m-HfO2, V_Hf–H_i, overall spin moment 1 μB when the defect charge is -2, 0 μB when it is -3
functional: HISS
remark: one charge is never the lowest (negative U); the host also self-traps holes; such values missed their lab check
vertical transition energy for radiative hole capture, initial charge state -3: 0.62 eV
E_opt (vertical), hole photoionization to the valence band from charge -2: 3.95 eV